PBEsol predicts that cubic RuSi in #221 (equitriaxial tensile stress state) (remark: not checked against measurements; in r2SCAN an instability sets in before the peak) has an ideal hydrostatic tensile strength (first maximum of the true stress) of 42.1 GPa and a mean linear strain ε_eng at σ_peak of 14 %.